First-principles data

Within PBEsol, CoFeMn$_2$C$_4$ (I-4, tetragonal) (uniaxial [001] strain of -3.6%) is found to have a net magnetization of 0.1 μB/atom.

La$_2$MgGeO$_6$ (R-3, rhombohedral) (-2% (0001) biaxial strain) was studied in PBEsol, where its E(ε) − E(0) equals 10.68 meV atom⁻¹ and its average in-plane stress (tensile positive) equals -7.249 GPa.

In7GaSe4S4 (P3m1) (-3% biaxial strain in the (0001) plane) was studied in TM, where its calculated smallest valence-to-conduction band gap at the same k-point equals 1.316 eV.

Within PBEsol, cubic spinel cobalt ferrite (at p = 3 GPa) is found to have a highest spin magnetic moment among all atomic sites of 2.181 μ_B.